Simulation summary

At the HSE06@PBE level, the (100) facet of Al2BiLaO6 in I-42m, no. 121 (slab thickness = 10.7 Å) shows a calculated direct gap E_g,dir of 3.882 eV.
According to PBEsol, a neutral N vacancy (next to 2 Hf, 2 Ti and 2 Zr) in HfZr2TiN4 in I4/mmm (32-atom cell, from the pure elements) has an energy of formation of 3.29 eV.
According to PBE, the (110) surface of bcc Fe in Im-3m (5.9 Å film) has a magnetization M of 2.47 μB per atom.
According to PBE, WTiZr2Hf2N6 in C2, no. 5 has a crystallographic density D_x of 10.50 g/cm3, a mean nearest-neighbor separation of 2.209 Å, a lattice constant a of 5.491 Å, a length of lattice vector b of 9.515 Å, a unit-cell parameter c of 5.482 Å and a cell angle beta (conventional cell) of 109.2 degrees.
According to PBE+D3(BJ), a sheet of InGaSSe in R3m (1 layer) has a cleavage energy E_cl of 0.31 J m⁻².
According to SevenNet-0+D3(BJ) (machine-learned potential), a neutral vacant Ga site in AlGaMg3O6 in R3m, no. 160 (44-atom cell, chemical potentials of the pure elements) has an energy of formation of 8.10 eV.
According to PET-OMAD-S (machine-learned potential), the (10-10) facet of MoTaN2 in P-3m1, no. 164 (slab thickness = 7.5 Å) has a γ_surf of 2.10 J m⁻².
At the r²SCAN level, α-VSr2O4 in I4/mmm, no. 139 shows a DOS near E_F (about ±0.4 eV) of 0.268 states/eV per atom, a spin polarization near E_F of 93.33 % and a max. atomic spin moment m_s of 0.784 μB.
According to PBEsol, a neutral vacant Pd site in NiPd in P-6m2, no. 187 (36-atom simulation cell, Ni-rich chemical potentials) has an energy of formation of 1.64 eV.
According to vdW-DF-cx, the (11-20) facet of MoCrCN in P3m1, no. 156 (slab thickness = 7.0 Å) (remark: doubtful) has a DOS near E_F (about ±0.2 eV) of 0.546 states/eV per atom.
According to PBEsol, the (0001) facet of GaRu3 in P6_3/mmc, no. 194 (slab thickness = 10.8 Å) has a DOS near E_F (about ±0.2 eV) of 1.315 states/eV per atom.
At the MACE-MPA-0 (machine-learned potential) level, Zn2CuNi in P4/mmm, no. 123 shows an atomic volume of 12.6 A^3/atom.